Mg2Al3GaO8 (Cm) / r2SCAN meta-GGA / theoretical maximum bandgap in the neighbourhood of the Fermi energy 4.846 eV / theoretical energy gap between occupied and unoccupied states 4.846 eV
SbTeBr (P3m1), nanosheet, 2-layer / N12 / electron band mass 0.22 m_0
Hf$_{2}$RuAu$_{6}$ (C2/m), (0 0 1) facet, 18.5 Å thick film / MVS / electronic density of states near the Fermi level (within about 0.2 eV) 0.336 states/eV per atom
Pb$_{5}$S$_{2}$SeTe$_{2}$ (C2/m), neutral antisite Se on the Pb sublattice (Se$_\text{Pb}$) (next to 2 S, 1 Se and 3 Te), 30 atoms per supercell, pure elements as reference / GGA-PBEsol (remark: doubtful) / defect formation enthalpy ΔH$_{f}$ 1.84 eV